At the HSE06 level, a defect pair of Mg incorporated on the B sublattice and Mg incorporated on the B sublattice (Mg$_{B}$–Mg$_{B}$) in h-boron nitride (at the measured lattice, charge -1, spin 1/2, about C1 symmetry, nucleus: N with 2 B at 1.40 to 1.41 Å and 1 Mg at 1.97 Å, 2.66 Å from the atom with the most spin) (remark: this charge is never the stable one) shows a principal component of A(¹⁴N) with the smallest absolute value of 12.8 MHz, a ¹⁴N HFC principal value A$_{ii}$ (second largest in magnitude) of 13.0 MHz, a largest-magnitude principal component of the nitrogen-14 hyperfine interaction of 25.0 MHz and a core spin-polarisation contribution to the ¹⁴N Fermi contact term of -3.64 MHz.